Computed values

FePd$_6$ in C2/m, No. 12
functional: r²SCAN
logarithmic volume derivative of the magnetic moment: 0.12
bulk modulus of elasticity: 184 GPa

Tl$_2$BaCeF$_8$ in Pmmm, No. 47
functional: r²SCAN
E$_{form}$: -3.36 eV atom⁻¹